When Ba2TiSnS6 (P4mm) is calculated with DFT (PBEsol), the density of states within about 0.4 eV of the Fermi energy is 0.212 states/eV per atom.

We ran hybrid DFT (HSE06) on Si on the N site (SiN) (site 1 of 3) in InGa5N3As3 (P3m1) (1 in 12) and found that its calculated energy separation between the highest filled and lowest empty states is 0.000 eV.

We ran DFT (PBEsol) on a neutral Te-on-Pb antisite (site 4 of 4) in Pb8STe7 (P-1) (32-atom cell) and found that its calculated energy separation between the highest filled and lowest empty states is 0.000 eV.

We ran hybrid DFT (HSE06) on Ni on the Ca site (NiCa) in K2NiF4-type Ca2SiO4 (I4/mmm) (10% Ni) and found that its a is 3.543 angstrom, its lattice constant c is 11.63 angstrom, its average distance from the impurity site to the 9 nearest atoms is 2.468 angstrom and its per-atom volume change ΔV/V_0 is -1.272 %.

When BaSrLi2Bi2Te6 (Pm) is calculated with WC (remark: doubtful: it includes the strain energy of another functional's geometry), the mixing energy relative to BaLiBiTe3 and SrLiBiTe3 in the P21/m structure is 2.489 meV/atom.

When a neutral vacant Pd site (VPd) (site 2 of 3) in Pd5AuAl6 (P2/m) (24-atom cell) is calculated with optB88-vdW, the density of states within about 0.4 eV of the Fermi energy is 0.287 states/eV per atom.

We ran DFT-LDA on the AgCrTe2 (11-20) surface (R-3m) (3.9 Å film) (remark: doubtful) and found that its density of states within about 0.2 eV of the Fermi energy is 0.420 states/eV per atom.

We ran DFT (PBEsol) on the TiMnFePt (110) surface (F-43m) (8.5 Å film) (remark: doubtful) and found that its density of states within about 0.2 eV of the Fermi energy is 0.852 states/eV per atom, its spin polarisation in the vicinity of the Fermi level is -3.16 % and its largest local magnetic moment (spin contribution) is 3.579 Bohr magnetons.